- B20 CoSi(001)/TiN(111) CSL heterointerface (Ti-terminated TiN) with interstitial N, most stable interstitial site, one solute atom per 1.15 nm², matched at 6:15 surface cells, rotated by 0°, TiN strained by 1.5% and -2.4%: r2SCAN (remark: not checked against measurements; an idealized interface, with no sites tried inside the TiN; the host has moments that may be an artifact; the interface was relaxed in a higher electronic state) segregation energy, E_seg, with the solute at an interstitial site in bulk CoSi as reference (negative for attraction) -3.70 eV